Simulation summary

DFT-r2SCAN predicts that Cd3Sn2S3Se2 (R3m) (at 2 gigapascals) (remark: doubtful: the gap is so narrow that the bands may be crossed or inverted) has a calculated minimum vertical band gap of 0.961 eV.